{"formula": "Cu₂Ag₂LaMg", "sg": "P3̄m1, No. 164", "xc": "HSE", "calculated bandgap energy [eV]": 0.00}
{"formula": "SrRh3Ga2", "sg": "P6/mmm", "xc": "PET-OMat-S (machine-learned potential)", "bulk elastic modulus [GPa]": 117}